crystal & space group & functional & result & measured \\
\hline
hexagonal lithium arsenide (Li$_3$As) & P6$_3$/mmc & r2SCAN with independent particles and r2SCAN's gap & electronic contribution to the relative permittivity at the independent-particle level 6.89; spread in the absorption edge across light polarizations 0.16 eV & - \\
tetragonal KBrCl$_4$ & I4/mcm & r2SCAN+rVV10 with independent particles and HSE06's gap & electronic contribution to the relative permittivity at the independent-particle level 4.57; Abbe coefficient 7.6; spread in the absorption edge across light polarizations 0.03 eV; abs. coeff. (589 nm) 0.00 per μm & - \\
triclinic As$_8$O$_{11}$ & P1 & r2SCAN with independent particles and G0W0's gap & electronic contribution to the relative permittivity at the independent-particle level 3.55; Abbe coefficient 28.2; spread in the absorption edge across light polarizations 0.04 eV; abs. coeff. (230 nm) 19.13 per μm & - \\
cubic calcium aluminum oxide (Ca$_2$Al$_3$O$_6$) & I$\bar{4}$3m & r2SCAN with independent particles and HSE06's gap & electronic contribution to the relative permittivity at the independent-particle level 3.76; spread in the absorption edge across light polarizations 0.00 eV; maximum theoretical power conversion efficiency (PCE) of a solar absorber layer 500 nm thick 19.1 %; abs. coeff. (589 nm) 47.91 per μm & - \\
tetragonal cesium fluoride (CsF$_3$) & I4/mcm & r2SCAN with independent particles and HSE06's gap & electronic contribution to the relative permittivity at the independent-particle level 2.90; Abbe coefficient 14.3; spread in the absorption edge across light polarizations 0.68 eV; abs. coeff. (589 nm) 0.00 per μm & - \\
cubic barium hafnium tin oxide (Ba$_2$HfSnO$_6$) & Fm$\bar{3}$m & r2SCAN with independent particles and HSE06's gap & electronic contribution to the relative permittivity at the independent-particle level 3.94; Abbe coefficient 45.1; spread in the absorption edge across light polarizations 0.00 eV; abs. coeff. (589 nm) 0.00 per μm & - \\
tetragonal Sr$_3$YSbTe$_3$ & P4/mmm & r2SCAN+rVV10 with independent particles and HSE06's gap & electronic contribution to the relative permittivity at the independent-particle level 8.22; spread in the absorption edge across light polarizations 1.48 eV; maximum theoretical power conversion efficiency (PCE) of a solar absorber layer 500 nm thick 22.5 %; abs. coeff. (589 nm) 7.32 per μm & - \\
MgGeAs2 & I-42d & r2SCAN with independent particles and r2SCAN's gap & electronic contribution to the relative permittivity at the independent-particle level 10.55; spread in the absorption edge across light polarizations 0.22 eV & - \\
triclinic Hg$_7$Sb$_2$OF$_{14}$ & P1 & r2SCAN with independent particles and HSE06's gap & electronic contribution to the relative permittivity at the independent-particle level 3.57; Abbe coefficient 7.1; spread in the absorption edge across light polarizations 0.61 eV; maximum theoretical power conversion efficiency (PCE) of a solar absorber layer 500 nm thick 5.9 %; abs. coeff. (589 nm) 0.00 per μm & - \\
β-GaSe & P6$_3$/mmc & r2SCAN with independent particles and vdW-DF-cx's gap & electronic contribution to the relative permittivity at the independent-particle level 8.89; spread in the absorption edge across light polarizations 1.21 eV & electronic permittivity = 7.44 (hexagonal, in the basal plane) \\
orthorhombic LiMgN & - & r2SCAN+rVV10 with independent particles and HSE06's gap & electronic contribution to the relative permittivity at the independent-particle level 4.32; Abbe coefficient 18.5; spread in the absorption edge across light polarizations 0.08 eV; maximum theoretical power conversion efficiency (PCE) of a solar absorber layer 500 nm thick 0.8 %; abs. coeff. (589 nm) 0.00 per μm & - \\
orthorhombic Na$_5$As$_2$H & Amm2 & r2SCAN with independent particles and r2SCAN's gap & electronic contribution to the relative permittivity at the independent-particle level 6.06; spread in the absorption edge across light polarizations 0.34 eV & - \\